LiRb2NF6 (space group Fm-3m) | DD-r2SCANH | calculated smallest direct gap: 6.248 eV
NaNbWO6 (sodium niobium tungsten oxide) (space group P-42_1m), (001)-plane biaxial strain: -0.5% | DD-RSH-CAM | calculated smallest direct gap: 4.967 eV
MgCdZnSe3 (magnesium cadmium zinc selenide) (space group P6_3mc) | evGW0@r2SCAN | calculated smallest direct gap: 2.447 eV | median energy of the optical transitions: 6.923 eV
InGa3BP5 (space group R3m) | GW (G0W0@r2SCAN) | calculated smallest direct gap: 0.922 eV
ZrPt2S6 (zirconium platinum sulfide) (space group C2/m), [010] axis strained uniaxially by -0.5% | CAM-B3LYP | calculated smallest direct gap: 4.780 eV
HgSe (space group P3221), +2.4% uniaxial strain along [1-100], other dimensions held | PBEsol | calculated smallest direct gap: 0.662 eV [lab value: unstrained HgSe (F-43m): band gap 0.0 eV (zero-gap material)]
C12H8N2O4 (space group P-1) | HSE06+D3 | calculated smallest direct gap: 3.600 eV
ordered Ge0.5Sn2.5N4 (space group F-43m) | AM05 | calculated smallest direct gap: 0.357 eV
Ge2H12B2N2 (space group P2_1/c), under 2 GPa | rVV10 | calculated smallest direct gap: 3.373 eV
UCs2O2Cl4 (space group C2/m) | HLE16 | calculated smallest direct gap: 1.542 eV
Li3SeH (space group Pm-3m) | GLLB-SC | calculated smallest direct gap: 6.560 eV
α-CsReO4 (space group I41/amd), at 6 GPa | r2SCAN0 | calculated smallest direct gap: 6.727 eV
B1 RbF | GW (G0W0@PBE) | calculated smallest direct gap: 9.190 eV [lab value: band gap 10.3 eV (rock salt, mostly low-temperature values)]
Ca2AuO2Cl (space group R-3m), -2% biaxial strain in the (0001) plane | LDA | calculated smallest direct gap: 2.816 eV
C6H6N2O5 (space group P2_1/c), under 4 GPa | vdW-DF-cx | calculated smallest direct gap: 2.364 eV
Xe (space group P6_3/mmc), under 2 GPa | DD-r2SCANH | calculated smallest direct gap: 9.411 eV [lab value: Xe (fcc, Fm-3m) at ambient pressure: band gap 9.3 eV]
CAsF5N2OTe2 (space group P2_1/c) | rVV10 | calculated smallest direct gap: 1.286 eV
UBi2O6 (space group P-3m1), +1% biaxial strain in the (0001) plane | DSH | calculated smallest direct gap: 3.766 eV
C24H20Si (space group P-42_1c), under biaxial strain of +1% in the (110) plane, other dimensions fixed | rVV10 (remark: doubtful: the cell isn't fully relaxed) | calculated smallest direct gap: 3.987 eV
Bi2SbGaS6 (space group R3m) | HSE06+D3(BJ) | calculated smallest direct gap: 1.033 eV | hole mass (harmonic mean over directions): 0.531 m_e
ScF3 (scandium fluoride) (space group Pm-3m), [110] axis strained uniaxially by -2% | HSE06 | calculated smallest direct gap: 9.254 eV
Mg2CdSn3O6 (magnesium cadmium tin oxide) (space group Cm), +4.5% shear, axes [100] and [010] | HSE06+D3 | calculated smallest direct gap: 2.640 eV | hole mass (harmonic mean over directions): 0.845 m_e | energy relative to the unstrained cell: 0.945 meV/atom | shear stress: 0.436 GPa
Zn3Hg3Se4Te2 (space group P3m1), [0001] axis strained uniaxially by -4.5% | PBEsol (remark: doubtful: the gap is so narrow that the bands may be crossed or inverted) | calculated smallest direct gap: 0.053 eV
LuGa2Al4P7 (lutetium gallium aluminum phosphide) (space group Imm2) | revTPSS | calculated smallest direct gap: 1.250 eV